Computed values

With RPBE//rev-vdW-DF2, we obtain for the reaction Rh(C2H4)2(Cp)* → Rh(C2H4)(Cp)* + C2H4* on Rh(111) precovered with 5.1 H per nm² (1.57 nm² cell) (remark: a lower path, on which other bonds change too, may exist; only an estimate, as no saddle converged) a transition-state energy relative to that on the clean surface, both referenced to the gas phase of -0.45 eV.
With rev-vdW-DF2, we obtain for the dissociation of SiH2Cl2* into SiH2Cl* and Cl* on the Si-terminated C54 TiSi2(111) surface precovered with 8.8 Br atoms/nm² (1.36 nm² cell) (remark: this method missed its lab check on clean surfaces' barriers; the layer has a lower arrangement that the search missed; the surface itself rearranges; counts from the reactant's rearranged layer; the top may be too high, as its layer is in a higher form than the reactant's; the search may have missed a lower arrangement of the layer; may include a further rebuilding of the surface; the layer is metastable; only an estimate, as no saddle converged; it binds differently on the clean surface; the clean surface's value is doubtful) a transition-state energy relative to that on the clean surface, both referenced to the gas phase of 2.88 eV.
Calculations on the surface reaction HCOOH(ad) → HCOO(ad) + H(ad) on ethylbenzene-modified Ru(0001) (1.3 molecules nm⁻²) (1.59 nm² cell, PhEt: ethylbenzene) with optB88-vdW//rev-vdW-DF2 (remark: the same calculation in rev-vdW-DF2 missed its lab check on clean surfaces' barriers; the clean surface's cell may differ in width) yield a transition-state energy relative to that on the clean surface, both referenced to the gas phase of -0.03 eV.
Calculations on the reaction MoCp(CO)2(NO)* → MoCp(CO)2* + NO* on Mo(110) precovered with 1.1 (Cp) per nm² (1.75 nm² cell) with optB88-vdW//rev-vdW-DF2 (remark: the same calculation in rev-vdW-DF2 missed its lab check on clean surfaces' barriers; only an estimate, as no saddle converged; the clean surface's value is doubtful) yield a transition-state energy relative to that on the clean surface, both referenced to the gas phase of -0.09 eV.
Calculations on the elementary step SiH3Cl* → SiH3* + Cl* on the Si termination of tetragonal MoSi2(112) at 12.1 nm⁻² O precoverage (1.24 nm² cell) with rev-vdW-DF2 (remark: this method missed its lab check on clean surfaces' barriers; the layer has a lower arrangement that the search missed; the surface itself rearranges; may include a further rebuilding of the surface; it binds differently on the clean surface) yield a transition-state energy relative to that on the clean surface, both referenced to the gas phase of 0.69 eV.
Calculations on the reaction RuF4* → RuF3* + F* on Al-terminated RuAl(100) precovered with 7.4 C per nm² (1.07 nm² cell) with rev-vdW-DF2 (remark: this method missed its lab check on clean surfaces' barriers; the layer has a lower arrangement that the search missed; the surface itself rearranges; the layer rearranges into a lower form than its reference; the search may have missed a lower arrangement of the layer; further bonds break past the saddle) yield a transition-state energy relative to that on the clean surface, both referenced to the gas phase of 0.12 eV.
With optB88-vdW//rev-vdW-DF2, we obtain for the reaction Ir(EtCp)(cod)* → Ir(cod)* + (EtCp)* on Ir(111) precovered with 5.0 O per nm² (1.61 nm² cell, cod: 1,5-cyclooctadiene) (remark: the same calculation in rev-vdW-DF2 missed its lab check on clean surfaces' barriers; the saddle is mainly another motion than the bond's breaking; the clean surface's value is doubtful) a transition-state energy relative to that on the clean surface, both referenced to the gas phase of -0.15 eV.
Calculations on the reaction SiH2I2* → SiH2I* + I* on Si-terminated PtSi(011) (axes b < a < c) precovered with 6.3 Cl per nm² (1.58 nm² cell) with r2SCAN+rVV10//rev-vdW-DF2 (remark: the same calculation in rev-vdW-DF2 missed its lab check on clean surfaces' barriers; the barrier may be too high, as the path starts above the reactants' lowest state; the layer rearranges into a higher form than its reference, and a lower one may exist; it binds differently on the clean surface) yield a transition-state energy relative to that on the clean surface, both referenced to the gas phase of 1.69 eV.